Cu3TaAs2I2 (Cc) by PET-OMat-S (machine-learned potential) => energy of formation -0.08 eV/atom
trigonal InGaNSb (P3m1) by DFT (PBEsol) => volume 21.4 Å³/atom
tetragonal CaCuNiP2 (I-4m2) by BLYP => volume 15.9 Å³/atom
CsBrF (I4/mmm), +1.5% biaxial strain in the (001) plane by rSCAN => computed smallest direct gap 3.077 eV
VNb2MoSi8 (P4/mmm) by DFT (r2SCAN) (remark: doubtful: it includes the strain energy of another functional's geometry) => energy of formation -0.40 eV/atom
tetragonal Sr2HfSnO6 (I4/m) by DFT (PBE) (remark: without LO-TO splitting) => top optical phonon 766 cm-1
cubic Mg2OsH6 (Fm-3m), ε_biax = +3% in the (111) plane, all other strains zero by DFT (PBEsol) => mean distance to the nearest neighbour 1.846 Å, shortest distance from Mg to its first shell of neighbours 2.356 Å, longest distance from Mg to its first shell of neighbours 2.408 Å
indium phosphide, ε_biax = +3% in the (001) plane, all other strains zero by PBE+D3(BJ) => lowest optical phonon at the zone centre (negative if imaginary) 271.8 cm⁻¹